DFT results

At the r2SCAN meta-GGA level, RhRuSrP₂ (I-4m2, No. 119) shows a K0 of 100 GPa. At the r2SCAN meta-GGA level, MgCa₂Sr₃ (Cmmm, No. 65) shows a K0 of 16 GPa. According to r2SCAN meta-GGA, Sc2Mg3Ni2 (Cmmm) has a K0 of 60 GPa. According to r2SCAN meta-GGA, Zr2TiCu (P4/mmm) has a K0 of 112 GPa. At the r2SCAN meta-GGA level, Ni₂Y₂SiC (Immm, No. 71) shows a K0 of 128 GPa. At the r2SCAN+U level, Mn₂Ba₂PO₃F₇ (P2₁/c, No. 14) shows a K0 of 58 GPa. At the r2SCAN meta-GGA level, Ca3BiO3Cl3 (Pnma) shows a K0 of 43 GPa. According to r2SCAN meta-GGA, ordered YGe₀.₇₅Si₀.₂₅ (Pmm2, No. 25) has a K0 of 87 GPa. According to r2SCAN meta-GGA, Al₂Cu₇Y₃ (R-3m, No. 166) has a K0 of 104 GPa. At the r2SCAN meta-GGA level, GdB3O6 (C2/c) shows a K0 of 133 GPa. At the r2SCAN meta-GGA level, ordered TiGe₀.₅Si₁.₅ (Pmmn, No. 59) shows a K0 of 130 GPa. According to r2SCAN meta-GGA, Ga₂Co₂Sr (I4/mmm, No. 139) has a K0 of 56 GPa.